Calculated properties

r2SCAN+rVV10 predicts that F18 Nb3 Ni1 in P-3c1 has a cell volume per atom of 12.7 Å^3/atom.